First-principles data

Task: estimate the vdW-DF-C09 result for Pt5Ta (C2/m).
Answer: DOS near E_F (about ±0.2 eV) 0.658 states/eV per atom

Q: What does optB86b-vdW give for SnCuAu4 (Cmmm)?
A: The DOS near E_F (about ±0.2 eV) is 0.303 states/eV per atom.

Task: estimate the HSE06 result for InSn (P63/mmc).
Answer: DOS near E_F (about ±0.2 eV) 0.419 states/eV per atom

Task: estimate the r2SCAN+SOC result for BiIn4 (P-3m1) (+1.6% uniaxial strain along [1-100]).
Answer: DOS near E_F (about ±0.2 eV) 0.433 states/eV per atom, E_strained − E_unstrained 0.079 meV atom⁻¹ and σ (uniaxial, tension positive) 0.111 GPa